Calculated properties

* AuKRbAs (P21/m, monoclinic): HSE06 (remark: doubtful) direction-averaged hole mass m_h (harmonic mean) 1.716 mₑ
* C18H8N4O2 (C2/m, monoclinic), at 1 GPa: vdW-DF3-opt2 direction-averaged hole mass m_h (harmonic mean) 1.724 mₑ
* C4H6O2S2 (P-1, triclinic): r2SCAN+D3(BJ) (remark: doubtful) direction-averaged hole mass m_h (harmonic mean) 5.775 mₑ
* YBaLiICl5 (P1, triclinic): r2SCAN (remark: doubtful) direction-averaged hole mass m_h (harmonic mean) 4.149 mₑ
* C22H15I2O6P (P1, triclinic): HSE06+D3(BJ) (remark: doubtful) direction-averaged hole mass m_h (harmonic mean) 2.046 mₑ
* SiSe2 (C2221, orthorhombic): TPSS (remark: doubtful) direction-averaged hole mass m_h (harmonic mean) 2.731 mₑ
* TlHgRbCl6 (P312, trigonal): r2SCAN+SOC (remark: doubtful) direction-averaged hole mass m_h (harmonic mean) 4.379 mₑ
* AlBN2 (R3m, rhombohedral): PBEsol (remark: doubtful) direction-averaged hole mass m_h (harmonic mean) 0.700 mₑ
* InScY6N8 (C2/m, monoclinic): r2SCAN direction-averaged hole mass m_h (harmonic mean) 0.553 mₑ
* C4H5BrClN3 (P-1, triclinic), at 0.5 GPa: rVV10 (remark: doubtful) direction-averaged hole mass m_h (harmonic mean) 1.524 mₑ
* Pb4SeSTe2 (I-4): r2SCAN (remark: doubtful) direction-averaged hole mass m_h (harmonic mean) 0.555 mₑ
* chalcopyrite AlCuTe2: GLLB-SC direction-averaged hole mass m_h (harmonic mean) 0.364 mₑ